Simulation summary

Mg4PdPt2Au in R-3m by r2SCAN => absorptive part of the interband relative permittivity at 3 eV 6.3, absorptive part of the interband relative permittivity at 5 eV 3.4
Mg4RhIrGe2 in P-6m2 by r2SCAN => absorptive part of the interband relative permittivity at 3 eV 9.4, absorptive part of the interband relative permittivity at 5 eV 7.9
BaLaPd2Sb2 in P-3m1 by r2SCAN+rVV10 => absorptive part of the interband relative permittivity at 0.5 eV 23, absorptive part of the interband relative permittivity at 0.75 eV 13, absorptive part of the interband relative permittivity at 1 eV 6.8, absorptive part of the interband relative permittivity at 1.25 eV 6.8, absorptive part of the interband relative permittivity at 1.5 eV 16, absorptive part of the interband relative permittivity at 2 eV 11
NiCu4Zn3 in C2/m by r2SCAN => absorptive part of the interband relative permittivity at 3 eV 8.0, absorptive part of the interband relative permittivity at 5 eV 7.3
lutetium polonide (LuPo) in Fm-3m by r2SCAN+rVV10 => absorptive part of the interband relative permittivity at 0.5 eV 19, absorptive part of the interband relative permittivity at 0.75 eV 9.3, absorptive part of the interband relative permittivity at 1 eV 8.2, absorptive part of the interband relative permittivity at 1.25 eV 8.6, absorptive part of the interband relative permittivity at 1.5 eV 7.7, absorptive part of the interband relative permittivity at 2 eV 6.0
Sc2CrAuC in P4/mmm by r2SCAN => absorptive part of the interband relative permittivity at 3 eV 10, absorptive part of the interband relative permittivity at 5 eV 9.1
La3PtN in Pnma by r2SCAN => absorptive part of the interband relative permittivity at 0.5 eV 54, absorptive part of the interband relative permittivity at 0.75 eV 34, absorptive part of the interband relative permittivity at 1 eV 30, absorptive part of the interband relative permittivity at 1.25 eV 24, absorptive part of the interband relative permittivity at 1.5 eV 16, absorptive part of the interband relative permittivity at 2 eV 11
Ca2HfPt4Ga3 in P-4m2 by r2SCAN => absorptive part of the interband relative permittivity at 0.5 eV 78, absorptive part of the interband relative permittivity at 0.75 eV 60, absorptive part of the interband relative permittivity at 1 eV 38, absorptive part of the interband relative permittivity at 1.25 eV 26, absorptive part of the interband relative permittivity at 1.5 eV 26, absorptive part of the interband relative permittivity at 2 eV 15
Ca3In4Ge2 in P-62m by r2SCAN => absorptive part of the interband relative permittivity at 0.5 eV 24, absorptive part of the interband relative permittivity at 0.75 eV 26, absorptive part of the interband relative permittivity at 1 eV 26, absorptive part of the interband relative permittivity at 1.25 eV 27, absorptive part of the interband relative permittivity at 1.5 eV 32, absorptive part of the interband relative permittivity at 2 eV 32
Ca6AuGa5 in Cmmm by r2SCAN => absorptive part of the interband relative permittivity at 3 eV 7.0, absorptive part of the interband relative permittivity at 5 eV 4.3
ThIr2 in Fd-3m by r2SCAN => absorptive part of the interband relative permittivity at 3 eV 21, absorptive part of the interband relative permittivity at 5 eV 12
Cu3Zn2 in R-3m by r2SCAN => absorptive part of the interband relative permittivity at 3 eV 9.6, absorptive part of the interband relative permittivity at 5 eV 5.5
Ca2YCu2 in P4/mbm by r2SCAN => absorptive part of the interband relative permittivity at 0.5 eV 73, absorptive part of the interband relative permittivity at 0.75 eV 48, absorptive part of the interband relative permittivity at 1 eV 34, absorptive part of the interband relative permittivity at 1.25 eV 30, absorptive part of the interband relative permittivity at 1.5 eV 20, absorptive part of the interband relative permittivity at 2 eV 14
Ti3Co2 in P4/mmm by r2SCAN => absorptive part of the interband relative permittivity at 3 eV 25, absorptive part of the interband relative permittivity at 5 eV 8.1
SrLaBi in P4/nmm by r2SCAN+rVV10 => absorptive part of the interband relative permittivity at 0.5 eV 11, absorptive part of the interband relative permittivity at 0.75 eV 14, absorptive part of the interband relative permittivity at 1 eV 13, absorptive part of the interband relative permittivity at 1.25 eV 13, absorptive part of the interband relative permittivity at 1.5 eV 12, absorptive part of the interband relative permittivity at 2 eV 9.3
Cu8AuSe6 in R-3 by r2SCAN => absorptive part of the interband relative permittivity at 0.5 eV 32, absorptive part of the interband relative permittivity at 0.75 eV 13, absorptive part of the interband relative permittivity at 1 eV 7.0, absorptive part of the interband relative permittivity at 1.25 eV 7.5, absorptive part of the interband relative permittivity at 1.5 eV 6.1, absorptive part of the interband relative permittivity at 2 eV 8.1